Calculated properties

Task: estimate the PBEsol result for In2S2Se (space group Immm) (remark: without LO-TO splitting).
Answer: highest zone-center phonon 306 cm⁻¹

Q: What does HSE06 give for orthorhombic Au2BaP4 (space group Fddd) (remark: without LO-TO splitting)?
A: The highest zone-center phonon is 470 cm⁻¹.

Q: What does LDA give for tetragonal Ti2SiAsTe2 (space group P-4m2) (remark: without LO-TO splitting)?
A: The highest zone-center phonon is 355 cm⁻¹.

Task: estimate the PBEsol result for CdGaAlSSe3 (space group P1) (+1% biaxial strain in the (001) plane) (remark: without LO-TO splitting).
Answer: highest zone-center phonon 409 cm⁻¹